Simulation summary

crystal & space group & case & theory & remark & result \\
\hline
monoclinic Al2AgNaS2Te2 & C2, No. 5 & - & GGA-PBEsol & doubtful & directionally averaged hole effective mass (harmonic mean) 0.442 m0 \\
rhombohedral B5P2As2Sb & R3m, No. 160 & - & GGA-PBEsol & - & c13 42.32 GPa; c33 347.4 GPa; c44 113.2 GPa; VRH Poisson's ratio 0.156; HV (empirical estimate) 18.94 GPa; polycrystalline P-wave velocity 8.051 km s⁻¹ \\
monoclinic Bi3Au6Te2Se & Cm, No. 8 & - & HSE & - & electronic density of states near the Fermi level (within about 0.4 eV) 0.316 states/eV per atom \\
CdAlPSe & R3m & - & r²SCAN & - & directionally averaged hole effective mass (harmonic mean) 0.345 m0 \\
rhombohedral Mo2Ru2Nb3 & R-3m, No. 166 & - & HSE & - & mean atomic volume 15.7 Å³ per atom \\
tetragonal ordered Mg0.4Cd0.2Zn0.4S & I-4m2, No. 119 & - & PET-MAD-S 1.6+D3(BJ) (machine-learned potential) & - & polycrystalline shear modulus in the Voigt-Reuss-Hill approximation 23.54 GPa; isotropic Young's modulus in the Voigt–Reuss–Hill (VRH) scheme 63.28 GPa; c11 107.6 GPa; c12 35.06 GPa; c13 58.48 GPa; c33 89.00 GPa \\
rhombohedral AlTi2C & R3m, No. 160 & - & r²SCAN+SOC & - & electronic density of states near the Fermi level (within about 0.2 eV) 0.333 states/eV per atom; mean Fermi speed 4.363 10⁵ m/s \\
CsPSSe2 & Immm & +0.8% uniaxial strain along [100] & r²SCAN & - & strain energy 0.169 meV/atom; σ (uniaxial, tension positive) 0.192 GPa \\